Calculated properties

With DFT (r2SCAN), we obtain for K2NaCuF6 (space group Fm-3m, #225) a lattice constant a of 8.187 Å, a density of 3.373 g/cm³ and a mean distance to the nearest neighbour of 2.122 Å. In the lab, it shows a = 8.203 Å (cubic elpasolite).

With DFT (r2SCAN), we obtain for Cs2RbTlCl4 (space group I4/mmm, #139) a formation energy of -2.0 eV per atom.